Q: What does DFT (r2SCAN) give for magnesium iron ruthenium oxide (MgFe<sub>2</sub>RuO<sub>6</sub>) (No. 146)?
A: The net moment is 0.2 μB per atom.

Task: estimate the r2SCAN+U+rVV10 result for AlWO<sub>2</sub>Cl<sub>4</sub> (No. 12).
Answer: net moment 0.0 μB per atom

Task: estimate the DFT (r2SCAN) result for Hf4CoPd11 (C2/m) (remark: the magnetic order is undecided).
Answer: net moment 0.1 μB per atom

Q: What does DFT (r2SCAN) give for the Ca-Mo compound CaMo (No. 129)?
A: The net moment is 0.0 μB per atom.

Q: What does DFT (r2SCAN) give for Ga5Ge2Bi (P21/c)?
A: The net moment is 0.0 μB per atom.

Q: What does r2SCAN+rVV10 give for CuCdSi3As5 (Pca21)?
A: The net moment is 0.0 μB per atom.

Q: What does r2SCAN+U give for copper niobium oxide (CuNb<sub>2</sub>O<sub>6</sub>) (No. 60)?
A: The net moment is 0.0 μB per atom.

Task: estimate the HSEsol result for Be4Ge5As6Te (F-43m).
Answer: net moment 0.0 μB per atom